Simulation summary

compound  symmetry  system  method  remark  result
W  Pm-3n  vacancy-assisted rhodium migration, on the W sublattice, in a pair with one W vacancy  RPBE on r2SCAN geometries  not checked against measurements  migration barrier (in all three dimensions) 3.13 eV; top of the highest hop in which the guest moves (above the lowest guest-vacancy pair) 2.76 eV; solute-vacancy binding energy (positive if they attract) 0.27 eV
wurtzite GaN  P63mc  zinc–vacancy complex (Zn_{Ga}–Va_{N}), charge +1, spin 1/2, about Cs symmetry, nucleus: Ga with 3 N at 1.89 Å, 3.51 Å from the atom with the most spin  hybrid DFT (HSE06)  this charge is never the stable one  quadrupole coupling eQVzz/h of ⁶⁹Ga 87.7 MHz; field-gradient asymmetry η 0.03; net spin on the atom (in its Voronoi cell) 0.144 electrons; net s spin on the atom (in its PAW sphere) 0.002 electrons; net p spin on the atom (in its PAW sphere) 0.034 electrons; net d spin on the atom (in its PAW sphere) 0.007 electrons
C2H6_ads → C2H5_ads + H_ads on silicon-terminated Mo5Si3(110)  -  -  RPBE//rev-vdW-DF2  the barrier may be too low, as DFT didn't follow the whole path; the reactant is unbound in this method, so this means little  activation barrier from the adsorbed reactant 1.36 eV
fluorinated Y2O3(111) surface of the bixbyite phase at a F coverage of 3.1 nm⁻²  -  ligand transfer F* + SiHCl(CH3)2 → Cl* + SiHF(CH3)2, which hands Cl to a top Y atom (originally bonded to 3 O and 3 F), 1.94 nm² slab cell  r2SCAN+rVV10  not checked against measurements  reaction energy (from the separated reactants to the separated products) -0.40 eV; reaction energy (from the separated reactants to the adsorbed products, before desorption) -1.21 eV; desorption energy of the gaseous product 0.82 eV
reaction Al(C2H5)3* → Al(C2H5)2* + C2H5* on Al-terminated RuAl(100) precovered with 1.9 chd per nm²  -  1.61 nm² cell, chd: 1,3-cyclohexadiene  harmonic transition-state theory on RPBE//rev-vdW-DF2  the barrier may be too high, as the path starts above the reactants' lowest state; may be too fast, as any rise to the separated fragments isn't counted; the reactant is unbound in this method, so this means little  log10 of the forward rate constant in s⁻¹ (200 °C) 7.6; log10 of the forward rate constant in s⁻¹ (300 °C) 8.7; log10 of the forward rate constant in s⁻¹ (400 °C) 9.5
amorphous In-Zn oxide (In:Zn = 1:3)  -  Zn atom (neighbours O at 1.96, 2.05 and 2.08 Å; H at 1.75 Å; nearest metal Zn at 2.86 Å; 1.75 Å from the defect) at an O vacancy holding two H (charge 0; as two H on metals; the missing O was bonded to 3 In and 1 Zn; nearest metals In at 1.7 Å, Zn at 2.3 Å, In at 2.4 Å, In at 2.7 Å and In at 3.6 Å)  LAK ΔSCF on r2SCAN geometries  not checked against measurements; a learned potential made the glass  core-level Zn 2p binding-energy shift (relative to its element's mean in the defect-free film) 0.18 eV
monoclinic HfO2  P21/c  Br on O's site, charge 0, spin 1/2, on the O site with 3 Hf at a mean 2.08 Å, about C1 symmetry, nucleus: Hf with 7 O at 2.04 to 2.23 Å, 3.24 Å from the atom with the most spin  hybrid DFT (HSE06)  hardly checked against measurements for such a metal; the orbital term is left out, and may be large; the isotropic part lacks core polarization  isotropic ¹⁷⁷Hf hyperfine coupling a 7.27 MHz; axial ¹⁷⁷Hf hyperfine coupling b (A∥ = a + 2b) -0.44 MHz
N2H4* → 2 NH2* on Cp-precovered Rh(111) (1.9 Cp/nm²)  -  slab cell with a surface area of 1.57 nm²  harmonic transition-state theory on optB88-vdW//rev-vdW-DF2  the same calculation in rev-vdW-DF2 missed its lab check on clean surfaces' barriers  log10 of the forward rate constant in s⁻¹ (200 °C) 8.8; log10 of the forward rate constant in s⁻¹ (300 °C) 9.4; log10 of the forward rate constant in s⁻¹ (400 °C) 9.8; log10 of the backward rate constant in s⁻¹ (300 °C, per site at unit coverages) -1.8
bare rutile TiO2(110)  -  surface Ti atom (bonded to 5 O, and to O of the adsorbate; 1.3 Å below the adsorbate-free surface's top heavy atom; one of 2 alike) beside reacted hexafluoroacetylacetone (enol) (split into C5HF6O2 (on Ti) and H (on O)), coverage 0.87 per nm²  r2SCAN on r2SCAN+rVV10 geometries  other products may be lower  Bader charge of Ti (ground state) 2.34 e
reaction 9 MoO2Br2(g) + 13 SiCl4(g) + 26 H2(g) → Mo3Si(s) + 6 MoOBr3(g) + 12 SiO(g) + 52 HCl(g)  -  -  r2SCAN+rVV10//rev-vdW-DF2  this method missed its lab check, putting depositions too far uphill  electronic reaction energy 62.28 eV; reaction free energy with each gas at 1 bar (200 °C) 43.89 eV; reaction free energy with each gas at 1 bar (300 °C) 40.12 eV; reaction free energy with each gas at 1 bar (400 °C) 36.40 eV
luzonite AlGa3As4  -  gold atom occupying an aluminum lattice site (Au_{Al}), ordered alloy, chemical potentials referenced to the elemental phases  r2SCAN with HSE06 band edges  not checked against measurements  formation energy with Fermi level in mid gap 2.55 eV; most stable charge with Fermi level in mid gap -1 e
Si(100)-(2×1), with one H on each dimer atom  -  band of the rock of CH3 bonded to C (mixed with the skeletal bend at C bonded to two C and O; 8 modes per cell) at the reacting site after the step Si-H* + Ir(acac)3 → Si-Ir(acac)2* + Hacac, 1.2 nm² cell  r2SCAN+rVV10  the product may have lower forms  harmonic wavenumber (intensity-weighted mean) 1026 cm-1; harmonic wavenumber with D in place of H 886 cm-1
antipolar orthorhombic (Pbca) ZrO2 with S on 6.25% of the anion sites  -  supercell of Zr32O60S4, σ_ij = 0 for all components  DFT (LDA)  not checked against measurements  energy relative to the polar Pca21 phase -27.2 meV per formula unit
breaking of the silicon–silicon bond in SiF3-Si(SiH3)2GeH3 (a molecular model of SiGe) by the F⁻ ion in water  -  associative pathway, 3 additional explicit waters, etchant concentration 1 mol/L  ωB97M-V/SMD//B3LYP-D4  this method missed its lab check; no saddle was found, so a constrained structure stands in for it  electronic energy of the first transition state relative to the separated reactants (Si-F forms) -38.5 kJ/mol
ZrHfO4  Pc  carbon–hydrogen complex (C_{O}–H_{i}), on the O sublattice with 2 Hf and 1 Zr neighbours, average bond length 2.11 Å, total magnetization 1 μB for q = +2 and 0 μB for q = +1, in a metastable structure at q = +1  DFT (r2SCAN)  it has rearranged away from the named sites; one charge is never the lowest (negative U); the host also self-traps holes; such barriers missed their lab check, and real ones can be far lower  classical capture barrier from the configuration-coordinate curves (hole capture at charge +1) 0.10 eV; Marcus capture barrier (hole capture at charge +1) 0.09 eV
2H-MoS2  P63/mmc  Cl on S's site next to O on S's site, 2H polytype, at the measured lattice, charge +1, C3v symmetry, local vibrational mode: the 3rd highest of 3, mostly of atoms other than the defect's O, in a phonon gap  RPBE  its lab check passed, but had no case like this  harmonic wavenumber 240 cm-1
one Hf atom on free-standing monolayer 1H-MoSe2 with two neighbouring empty Se columns  -  -  r2SCAN+rVV10  not checked against measurements; leaving the opening costs more  barrier to pass through the sheet from where it lands 1.24 eV
Ir(111) surface with a (2×2) overlayer of O in fcc hollows at 0.25 ML coverage  -  band of the C-C stretch of CH2 bonded to C and Ir (one mode per cell) at the reacting site after the step Ru(EtCp)2 → C14H17Ru* + H* (Ru(EtCp)2 dissociates at a C-H bond of an ethyl's CH3), 1.0 nm² per periodic cell  rev-vdW-DF2  such values missed their lab check in r2SCAN+rVV10; the product may have lower forms  harmonic wavenumber 984 cm-1
protonolysis reaction TaBr5 + CH3CH(CH3)OH → Ta(CH3CH(CH3)O)Br4 + HBr in the gas phase  -  -  transition-state theory with Eckart tunneling on PW6B95-D3(BJ)//ωB97X-D3(BJ)  the same calculation in ωB97M-V missed its lab check on rates; overstated, as the saddle lies below the reactants  log10 of the rate constant in cm³ molecule⁻¹ s⁻¹ (100 °C, high-pressure limit) -13.8; log10 of the rate constant in cm³ molecule⁻¹ s⁻¹ (200 °C, high-pressure limit) -14.2; log10 of the rate constant in cm³ molecule⁻¹ s⁻¹ (300 °C, high-pressure limit) -14.4; log10 of the rate constant in cm³ molecule⁻¹ s⁻¹ (400 °C, high-pressure limit) -14.5
GaSb (F-43m) with Sn on 1.56% of the Ga sites (2.7×10²⁰ cm⁻³)  -  periodic array of neutral dopants, at the undoped r2SCAN+rVV10 lattice, no spin-orbit coupling  TASK on r2SCAN geometries  not checked against measurements  shift on doping of the lowest level into which the conduction band edge splits -0.066 eV; spectral weight of the lowest level into which the conduction band edge splits 83 %; shift on doping of the second-lowest level into which the conduction band edge splits 0.065 eV; spectral weight of the second-lowest level into which the conduction band edge splits 16 %
polar orthorhombic (Pca21) HfO2 with Sn on 6.25% of the cation sites  -  (001) film at 0% biaxial strain, one quasi-random Hf30Sn2O64 cell, uniform polarization reversal with the polar and spacer layers swapping roles  DFT (r2SCAN)  not checked against measurements  switching barrier 80.1 meV per formula unit; energy of the reversed state relative to the start, with the dopants left in place 0.0 meV per formula unit; spontaneous polarization (half the charge switched along c) 50.0 μC/cm²
AlNi3  Pm-3m  helium in an interstitial position (He_{i}), ground-state configuration, He in 6-fold Ni coordination, gaseous He as reservoir  RPBE on rescaled r2SCAN geometries  not checked against measurements; run without spin, though r2SCAN would give the crystal moments  solution energy (without zero-point energy) 4.32 eV; solution energy (with zero-point energy from r2SCAN) 4.38 eV
2nd intermediate of water, aided by H3PO4, cleaving the Ge–Si bond of GeH(SiH3)(OH)–SiH3 (cluster model, SiGe) in aqueous solution  -  3 further explicit waters, etchant at 1 mol/L, direct path with no adduct; at this point: with the bond broken and a new group on the center  ωB97M-V/SMD//B3LYP-D4  -  intrinsic atomic orbital charge on the central Ge 0.98 e; intrinsic atomic orbital charge on the leaving Si -0.22 e
hydroxyl-covered (0001) face of alpha-Al2O3 with 15.3 bridged OH groups/nm²  -  band of the O-H stretch of hydrogen-bonded OH bonded to two Al and Hf (2 modes per cell) at the reacting site before the step O-H* + O-Hf(OH)3* → (O)2Hf(OH)2* + H2O (earlier: HfCl4 binds at O-H and loses Cl as HCl, then H2O replaces the grafted group's Cl with OH, releasing HCl (three times)), 1.4 nm² per periodic cell  r2SCAN+rVV10  such values missed their lab check in r2SCAN+rVV10  harmonic wavenumber of the band's lowest mode 3440 cm-1; harmonic wavenumber of the band's highest mode 3448 cm-1
Zn4SeS3  P-43m  interstitial Co, an ordered alloy  hybrid DFT (HSE06)  a lower state may be missing; this method missed its lab check on levels  zero phonon line (electron capture at charge +2) 2.37 eV; relaxation energy (electron capture at charge +2) 0.72 eV; emission peak if radiative (electron capture at charge +2) 1.65 eV; emission width at 300 K (electron capture at charge +2) 0.47 eV
second intermediate in the aqueous cleavage of the Ti-O bond of Ti(OH)3-OSi(OH)3 (a cluster model of a silicate of Ti) by H3PO4  -  3 further explicit waters, etchant at 1 mol/L, a path on which the metal first binds the new group; at this point: with the bond whole and a new group other than water on the metal  ωB97M-V/SMD//B3LYP-D4  -  Ti-O Wiberg bond order (bond to the leaving group) 0.99
OH-terminated amorphous Ta2O5 (4.7 OH/nm²)  -  reaction O-Zr(NMe2)3* + H2O → O-Zr(NMe2)2(OH)* + HNMe2 (co-reactant's ligand exchange; following O-H* + Zr(NMe2)4 → O-Zr(NMe2)3* + HNMe2; the grafted Zr is bonded to two O and one OH of the surface), in-plane supercell area 1.27 nm²  transition-state theory on ωB97M-V//r2SCAN+rVV10  r2SCAN+rVV10 missed its lab check on barriers; a higher saddle may lie on the way; one patch of a glass that a learned potential made; the reference surface relaxed to a lower form; the starting fragment isn't quite the equation's  log10 of the rate constant of crossing the barrier in s⁻¹ (from the adsorbed state, 300 °C) 4.9; log10 of the rate constant of crossing the barrier in s⁻¹ (from the adsorbed state, 400 °C) 6.0
Hg substituting for Al at the Σ9 (221)[1-10] symmetric tilt grain boundary in fcc Al  -  GB coverage: 1 Hg/(0.48 nm²), loading: tension along the GB normal, T: 0 K, lateral lattice: fixed, bicrystal: 80 sites, min. width: 5.6 Å, GB spacing: 14 Å  RPBE  not checked against measurements; the clean boundary rearranged before its highest stress  change in the ideal tensile strength from the clean boundary's -21.1 %
N_O near the Al2O3/Al0.25Ga0.75N(0001) interface  -  amorphous Al2O3 side of interface 1, 0.7 Å in, Al0.25Ga0.75N Ga face (0001), bonded to 2 Al + 1 Ga  hybrid DFT (HSE06)  one site in one model  net spin moment (charge state +2) 1 μB; length of the N atom's shortest bond, to N (charge state +2) 1.393 Å; intrinsic atomic orbital (IAO) charge of the N atom (charge state +2) -0.39 e; largest Hirshfeld spin of one atom, on N (charge state +2) 0.53 μB
clean Mo(110)  -  band of the rock of CH3 bonded to Al and Mo (the higher in wavenumber of 2 such; one mode per cell) at the reacting site after the step AlHMe2 → AlMe2* + H*, 1.1 nm² per periodic cell  DFT-PBEsol  not checked against measurements; the product may have lower forms  infrared intensity (per cell, field normal to the surface) 0.1 km/mol
(101) surface of α-cristobalite SiO2 with 4.9 Q³ silanols/nm²  -  band of the O-H stretch of weakly hydrogen-bonded OH bonded to Si (one mode per cell) at the reacting site after the step O-SiMe3* + AlMe2(OiPr) → O-AlMe(OiPr)* + SiMe4 (earlier: SiMe3(NMe2) binds at O-H and loses NMe2 as HNMe2), 1.6 nm² per periodic cell  DFT-PBEsol  such values missed their lab check in r2SCAN+rVV10; the product may have lower forms  harmonic wavenumber 3429 cm-1
amorphous In-Ga-Zn oxide (In:Ga:Zn = 3:1:1)  -  Zn atom (bonded to 4 O; to 5 O without the defect; 3.49 Å from the defect) at interstitial H (charge +1; as a hydroxyl; nearest metals In at 2.4 Å, Zn at 2.5 Å, Zn at 2.6 Å, In at 2.6 Å and In at 2.6 Å)  LAK on r2SCAN geometries  such values missed their lab check; a learned potential made the glass  quadrupole coupling C_Q of ⁶⁷Zn 18.5 MHz